DFT results

Mg3CrH8 (P212121) by r2SCAN -> electric field gradient Vzz at Cr -8.31 ×10²¹ V/m², asymmetry parameter η of the Cr EFG tensor 0.38, magnitude of the Cr quadrupole coupling constant 30.1 MHz, highest pure quadrupole resonance frequency of chromium 15.4 MHz
Ca₈Zn₃CoSi₈O₂₈ (P-4) by r2SCAN+U -> electric field gradient Vzz at Co 1.18 ×10²¹ V/m², asymmetry parameter η of the Co EFG tensor 0.00, magnitude of the Co quadrupole coupling constant 11.9 MHz, highest pure quadrupole resonance frequency of cobalt 2.56 MHz